Computed values

When Pnma NiGe(001)/P6<sub>3</sub>/mmc Ru(10-11) is calculated with r2SCAN+rVV10, the ideal work of separation is 3.89 J/m², the d<sub>min</sub> (film–substrate) is 2.35 Å and the V<sub>CPD</sub> is -0.360 eV. We ran r2SCAN+rVV10 on Pnma MoO3(100) on P4/nmm LaOF(101) and found that its ideal work of separation is 0.356 J/m², its d<sub>min</sub> (film–substrate) is 2.73 Å and its interface dipole barrier is 0.238 eV. When Im-3m Li(100)/P4/mmm NbRu(101) is calculated with r2SCAN+rVV10, the ideal work of separation is 2.15 J/m², the d<sub>min</sub> (film–substrate) is 2.66 Å and the V<sub>CPD</sub> is -1.41 eV. When Cmc2<sub>1</sub> BaZnF<sub>4</sub>(110)/P-3m1 ThCu<sub>2</sub>P<sub>2</sub>(10-11) is calculated with r2SCAN+rVV10, the ideal work of separation is 1.01 J/m², the d<sub>min</sub> (film–substrate) is 2.33 Å and the interface dipole barrier is 0.0298 eV. When Pbam Pb<sub>3</sub>O<sub>4</sub>(100)/P2<sub>1</sub>/c Ba<sub>3</sub>As<sub>14</sub>(010) is calculated with r2SCAN+rVV10, the ideal work of separation is 0.899 J/m², the d<sub>min</sub> (film–substrate) is 1.78 Å and the interface dipole barrier is 0.223 eV. When Fddd TiGe<sub>2</sub>(001)/R3m NiS(10-11), lattice match 3 is calculated with r2SCAN+rVV10, the ideal work of separation is 2.06 J/m², the d<sub>min</sub> (film–substrate) is 2.27 Å and the V<sub>CPD</sub> is -1.07 eV. When F-43m HoAuSn(110)/F-43m InP(110) is calculated with r2SCAN+rVV10, the ideal work of separation is 1.52 J/m², the d<sub>min</sub> (film–substrate) is 2.57 Å and the interface dipole barrier is -0.502 eV. We ran r2SCAN+rVV10 on Mo(110) bonded to Zr-terminated Zr<sub>2</sub>SnC(0001) (211 MAX type) and found that its ideal work of separation is 4.39 J/m², its adhesion energy W<sub>ad</sub> (capped at twice the metal's surface energy) is 4.39 J/m², its angle of contact is 72.4 ° and its metal–substrate distance is 2.55 Å. We ran r2SCAN+rVV10 on Cmcm LaRh(010)/I4/mmm ZrAl<sub>3</sub>(001), lattice match 2 and found that its ideal work of separation is 2.09 J/m², its d<sub>min</sub> (film–substrate) is 2.48 Å and its V<sub>CPD</sub> is -1.44 eV. When Fm-3m Al(100)/Pa-3 PdSb<sub>2</sub>(100) is calculated with r2SCAN+rVV10, the ideal work of separation is 1.45 J/m², the d<sub>min</sub> (film–substrate) is 2.56 Å and the V<sub>CPD</sub> is -0.127 eV. When Imm2 Cu<sub>2</sub>SnTe<sub>3</sub>(010)/Fm-3m Cu(111), lattice match 3 is calculated with r2SCAN+rVV10, the ideal work of separation is 1.33 J/m², the d<sub>min</sub> (film–substrate) is 2.48 Å and the V<sub>CPD</sub> is -0.320 eV. When Fm-3m Al(111)/P-3m1 TiSe<sub>2</sub>(0001) is calculated with r2SCAN+rVV10, the ideal work of separation is 0.737 J/m², the d<sub>min</sub> (film–substrate) is 2.59 Å and the V<sub>CPD</sub> is -1.40 eV. We ran r2SCAN+rVV10 on Fd-3m Mg2GeO4(110) on I-43m Li3NbO4(110) and found that its ideal work of separation is 1.24 J/m², its d<sub>min</sub> (film–substrate) is 1.82 Å and its interface dipole barrier is -0.525 eV. We ran r2SCAN+rVV10 on P2<sub>1</sub>/c Pd<sub>7</sub>Se<sub>2</sub>(100)/R-3m PtCoO<sub>2</sub>(01-12), lattice match 3 and found that its ideal work of separation is 1.95 J/m², its d<sub>min</sub> (film–substrate) is 2.17 Å and its V<sub>CPD</sub> is -0.139 eV. When Im-3m Ta(110)/Pnma NdRhO<sub>3</sub>(001) is calculated with r2SCAN+rVV10 (remark: this method failed a lab check: work of separation), the ideal work of separation is 5.13 J/m². When P6422 TaSi2(10-10) on P21/m Bi2In4S9(001) is calculated with r2SCAN+rVV10 (remark: this method failed a lab check: work of separation), the ideal work of separation is 1.81 J/m². When P2<sub>1</sub>/m TiS<sub>3</sub>(001)/R-3c InF<sub>3</sub>(01-12) is calculated with r2SCAN+rVV10, the ideal work of separation is 0.289 J/m², the d<sub>min</sub> (film–substrate) is 2.95 Å and the interface dipole barrier is -0.530 eV. We ran r2SCAN+rVV10 on Pmn2<sub>1</sub> Cu<sub>2</sub>MgSiS<sub>4</sub>(010)/P-3m1 Ge<sub>2</sub>Sb<sub>2</sub>Te<sub>5</sub>(0001) and found that its ideal work of separation is 0.270 J/m², its d<sub>min</sub> (film–substrate) is 3.51 Å and its interface dipole barrier is 0.0509 eV. We ran r2SCAN+rVV10 on R-3m Bi<sub>2</sub>Te<sub>2</sub>S(0001)/R-3c Al<sub>2</sub>O<sub>3</sub>(0001) and found that its ideal work of separation is 0.409 J/m², its d<sub>min</sub> (film–substrate) is 3.01 Å and its interface dipole barrier is -0.643 eV. When Pm-3m MgAu(111)/P-3m1 CaI<sub>2</sub>(0001) is calculated with r2SCAN+rVV10 (remark: this method failed a lab check: work of separation), the ideal work of separation is 0.298 J/m². We ran r2SCAN+rVV10 on Pm-3m VIr<sub>3</sub>(111)/P-3m1 Ta<sub>2</sub>C(0001) and found that its ideal work of separation is 6.22 J/m², its d<sub>min</sub> (film–substrate) is 2.52 Å and its V<sub>CPD</sub> is 0.435 eV. We ran r2SCAN+rVV10 on Fm-3m Al(110)/Fm-3m Mg<sub>2</sub>Si(111) (remark: this method failed a lab check: work of separation) and found that its ideal work of separation is 1.13 J/m². When R-3m Bi<sub>2</sub>Se<sub>3</sub>(0001)/I4<sub>1</sub>/amd TbVO<sub>4</sub>(100) is calculated with r2SCAN+rVV10, the ideal work of separation is 0.304 J/m², the d<sub>min</sub> (film–substrate) is 3.00 Å and the interface dipole barrier is -0.180 eV. When I4/mmm Gd2BiO2(101) on P-3m1 CaZn2As2(0001) is calculated with r2SCAN+rVV10 (remark: this method failed a lab check: work of separation), the ideal work of separation is 1.02 J/m². We ran r2SCAN+rVV10 on the cubic CdS(110)/RbLaS2(10-14) interface and found that its ideal work of separation is 0.663 J/m², its d<sub>min</sub> (film–substrate) is 2.63 Å and its interface dipole barrier is 1.72 eV. When Pbam Pb3O4(110) on P63/mmc Sc2O2S(0001) is calculated with r2SCAN+rVV10, the ideal work of separation is 0.508 J/m², the d<sub>min</sub> (film–substrate) is 2.27 Å and the interface dipole barrier is -0.547 eV. We ran r2SCAN+rVV10 on I4/mcm Fe<sub>2</sub>B(001)/Pm-3n Nb<sub>3</sub>Te(100) and found that its ideal work of separation is 3.94 J/m², its d<sub>min</sub> (film–substrate) is 2.35 Å and its V<sub>CPD</sub> is 1.72 eV. We ran r2SCAN+rVV10 on F-43m GaP(111)B/R-3 BiI<sub>3</sub>(0001) and found that its ideal work of separation is 0.301 J/m², its d<sub>min</sub> (film–substrate) is 2.77 Å and its interface dipole barrier is 0.617 eV. When P6<sub>3</sub>/mmc Mg(10-10)/I4/mcm Ir<sub>3</sub>Si(101) is calculated with r2SCAN+rVV10, the ideal work of separation is 3.42 J/m², the d<sub>min</sub> (film–substrate) is 2.51 Å and the V<sub>CPD</sub> is -1.51 eV. When Pd(111) bonded to In<sub>2</sub>O<sub>3</sub>(110) (bixbyite structure) is calculated with r2SCAN+rVV10 (remark: this method failed a lab check: a work of adhesion's change between two substrates), the ideal work of separation is 1.77 J/m², the adhesion energy W<sub>ad</sub> (capped at twice the metal's surface energy) is 1.77 J/m² and the angle of contact is 93.5 °. We ran r2SCAN+rVV10 on Pnma SrNbO<sub>3</sub>(100)/P6/mmm ZrB<sub>2</sub>(10-11) and found that its ideal work of separation is 2.94 J/m², its d<sub>min</sub> (film–substrate) is 2.06 Å and its V<sub>CPD</sub> is -0.167 eV. We ran r2SCAN+rVV10 on R-3m PtCoO<sub>2</sub>(0001)/Pbca HfO<sub>2</sub>(011) (remark: this method failed a lab check: work of separation) and found that its ideal work of separation is 2.79 J/m².